Computed values

[DD-r2SCANH] monoclinic Li2Mg2InGaO6 [C2, #5]: calculated E_g = 6.21 eV
[DD-RSH-CAM] tetragonal Cd2HgTe3 [P-4m2, #115]: calculated E_g = 0.99 eV
[HSE06] trigonal In2Al4P3As3 [P3m1, #156], -2% biaxial strain in the (0001) plane: calculated E_g = 1.15 eV
[HSE06] cubic RuIrGa2 [Fm-3m, #225]: calculated E_g = 0.00 eV
[PBEsol] rhombohedral aluminium nitride [R3m, #160], +1.6% uniaxial strain along [0001]: calculated E_g = 3.69 eV; vs observed: unstrained AlN (hexagonal): band gap 6.2 eV (300 K, direct)
[HSE06] LaAg3Si2 [Cmmm], on the lattice of LaAg3Al2: calculated E_g = 0.00 eV
[ωB97X] monoclinic Ba2CaGeTe4 [P2/m, #10], on the lattice of Ba2CaSnTe4: calculated E_g = 6.33 eV
[MS-PBEl] orthorhombic Y2AgGa [Amm2, #38]: calculated E_g = 0.00 eV
[HSE06] rhombohedral Mg2BiSbO6 [R-3, #148]: calculated E_g = 4.10 eV
[DD-RSH-CAM] Cd5S3SeTe [Imm2]: calculated E_g = 1.68 eV
[HISS+SOC] trigonal LaScNi2Ga2 [P-3m1, #164], on the lattice of LaScNi2Sn2: calculated E_g = 0.00 eV
[HSE06] cubic Fr2KLaI6 [Fm-3m, #225]: calculated E_g = 4.42 eV